Simulation summary

formula & symmetry & functional & result \\
\hline
LaMo2O7F & No. 13 & r2SCAN meta-GGA & electron occupation of the 2p subshell per oxygen atom 4.7; barycentre of the filled part of the O 2p band referenced to the valence band edge Ev -1.84 eV; electron occupation of the 2p subshell per fluorine atom 5.4; barycentre of the filled part of the F 2p band referenced to the valence band edge Ev -2.60 eV \\
Y2Pd3Au3 & R32 & r2SCAN meta-GGA & average partial charge on yttrium by Bader partitioning 1.81 e; average partial charge on palladium by Bader partitioning -0.51 e; average partial charge on gold by Bader partitioning -0.69 e \\
SrAuCrTe3 & P21/m & r2SCAN+rVV10 & C46 -2.6 GPa \\
C13H14MnNO3 & No. 5 & r2SCAN+rVV10 & average partial charge on nitrogen by Bader partitioning -1.27 e; average partial charge on hydrogen by Bader partitioning 0.07 e; average partial charge on manganese by Bader partitioning 1.03 e; average partial charge on carbon by Bader partitioning 0.22 e; average partial charge on oxygen by Bader partitioning -1.24 e \\
Ba3Bi4 & No. 63 & HSE06 hybrid DFT & computed band gap 0.0 eV \\
MgV2Ir3 & No. 123 & r2SCAN meta-GGA & cell volume per atom 14 A^3/atom \\
HfTaSb & I4/mmm & r2SCAN meta-GGA & C11 158 GPa; C12 140 GPa; C13 101 GPa; C33 293 GPa; C44 33.5 GPa; C66 130 GPa \\
ZrCuP & No. 139 & r2SCAN meta-GGA & interband ε2 averaged over 800–2500 nm 21 \\
WMo2Te6 & No. 187 & r2SCAN+rVV10 & computed volume deformation potential of the minimum direct band gap -1.09 eV; bulk modulus 29.6 GPa \\
CeRhGa & Pnma & r2SCAN meta-GGA & net spin moment 0.3 μ_B/atom \\
Ta4Rh3Pd9 & P-6m2 & r2SCAN meta-GGA & dNN(Ta–Rh) 2.64 angstrom; first-neighbor distance r(Pd–Pd) 2.75 angstrom; dNN(Ta–Pd) 2.77 angstrom \\
NaAc2WO6 & R-3 & r2SCAN+U & mean atomic spin moment of tungsten including its induced spin density 1 μ_B \\
C22H34CoN2O20Zn & No. 2 & r2SCAN+U+rVV10 & dE_g/dP -74.9 meV/GPa; computed bandgap volume deformation potential αV 1.60 eV; computed volume deformation potential of the minimum direct band gap 1.41 eV; bulk modulus 21.3 GPa \\
ZrV14W & No. 65 & r2SCAN meta-GGA & net spin moment 0.0 μ_B/atom \\
SrAlGeF & P4/nmm & r2SCAN meta-GGA & L* (CIELAB colour) 66; a* value 2; colour coordinate b* -11; CIELAB chroma 11 \\
CsIrTeO6 & No. 74 & r2SCAN meta-GGA & electron occupation of the 5p subshell per tellurium atom 1.3; barycentre of the filled part of the Te 5p band referenced to the valence band edge Ev -6.80 eV; electron occupation of the 2p subshell per oxygen atom 4.9; barycentre of the filled part of the O 2p band referenced to the valence band edge Ev -3.73 eV \\